{"compound": "Cu", "space_group": "Fm-3m", "system": "ordered alloy with Ga on 1 of 16 Cu sites, neutral Cu15Ga cell of symmetry Im-3m, in tension along [110], other stresses relaxed", "method": "DFT (PBEsol)", "remark": "not checked against measurements; earlier instabilities weren't tested", "ideal strength in tension (first peak of the true stress vs. strain curve) [GPa]": 5.17, "engineering tensile strain at peak stress [%]": 7.5, "change in ideal tensile strength relative to the pure host [%]": -8.9}
{"compound": "Os", "space_group": "P6_3/mmc, hexagonal", "system": "under uniaxial tension along [2-1-10], all other stress components relaxed", "method": "DFT (PBEsol)", "remark": "the same calculation in r2SCAN missed its lab check", "ideal strength in tension (first peak of the true stress vs. strain curve) [GPa]": 40.7}
{"compound": "Pt", "space_group": "Fm-3m, cubic", "system": "under uniaxial tension along [100], all other stress components relaxed", "method": "RPBE", "remark": "the same calculation in r2SCAN missed its lab check; sensitive to the electronic smearing; in r2SCAN an instability sets in before the peak", "ideal strength in tension (first peak of the true stress vs. strain curve) [GPa]": 25.0}
{"compound": "Al1 As1", "space_group": "F-43m, cubic", "system": "under uniaxial tension along [210], all other stress components relaxed", "method": "HSE06 on r2SCAN geometries", "remark": "the same calculation in r2SCAN missed its lab check", "ideal tensile strength (ITS) estimate at the critical strain from r2SCAN [GPa]": 18.0}
{"compound": "N1 Zr1", "space_group": "Fm-3m, cubic", "system": "under uniaxial tension along [221], all other stress components relaxed", "method": "DFT (r2SCAN)", "remark": "this method missed its lab check", "ideal strength in tension (first peak of the true stress vs. strain curve) [GPa]": 49.5, "theoretical strength as a fraction of the modulus of elasticity E": 0.146}
{"compound": "Al1 N1", "space_group": "F-43m, cubic", "system": "under uniaxial tension along [110], all other stress components relaxed", "method": "HSE06 on r2SCAN geometries", "remark": "the same calculation in r2SCAN missed its lab check", "ideal tensile strength (ITS) estimate at the critical strain from r2SCAN [GPa]": 31.2}
{"compound": "S1 Zn1", "space_group": "F-43m, cubic", "system": "under uniaxial tension along [111], all other stress components relaxed", "method": "DFT (r2SCAN)", "remark": "this method missed its lab check", "ideal strength in tension (first peak of the true stress vs. strain curve) [GPa]": 13.0, "theoretical strength as a fraction of the modulus of elasticity E": 0.103}